Calculated properties

Au2AgSn2 [P3m1], on the lattice of Pd2AgSn2 | GGA-PBE | D(E) averaged from about 0.2 eV below to about 0.2 eV above E_F 0.391 states/eV per atom
Ni3Sn [R-3m], on the lattice of Ni3Fe | GGA-PBE | D(E) averaged from about 0.2 eV below to about 0.2 eV above E_F 1.259 states/eV per atom | average electron speed at the Fermi level 2.288 10⁵ m/s | near-E_F spin polarization -46.03 % | largest atomic spin magnetic moment 0.456 μ_B
SnSi4C3Ge2 [R3m] | GGA-PBE | D(E) averaged from about 0.2 eV below to about 0.2 eV above E_F 0.125 states/eV per atom
monoclinic MnFe3 [P2/m] | GGA-PBE | D(E) averaged from about 0.2 eV below to about 0.2 eV above E_F 1.022 states/eV per atom | average electron speed at the Fermi level 2.629 10⁵ m/s | near-E_F spin polarization 46.86 % | largest atomic spin magnetic moment 2.226 μ_B
TiHfSe4 [P-6m2] | PBE+D3(BJ) (remark: doubtful) | D(E) averaged from about 0.2 eV below to about 0.2 eV above E_F 0.286 states/eV per atom
ZrTaTi2Si4 [Pmmm], -3.6% biaxial strain in the (100) plane | r²SCAN | D(E) averaged from about 0.2 eV below to about 0.2 eV above E_F 0.544 states/eV per atom
tetragonal Re6SnGeC2 [P4/mmm] | RPBE | D(E) averaged from about 0.2 eV below to about 0.2 eV above E_F 0.964 states/eV per atom
VNb2GeSi5 [I4mm], at 6 GPa | r²SCAN | D(E) averaged from about 0.2 eV below to about 0.2 eV above E_F 0.315 states/eV per atom